| Crystal | Space group | Method | Remark | Alloy formation enthalpy from the P-31m parent compounds Na2TiF6 and Cu2TiF6 [meV atom⁻¹] |
|---|---|---|---|---|
| TiCuNaF6 | P312 | WC | doubtful: it includes the strain energy of another functional's geometry | 7.665 |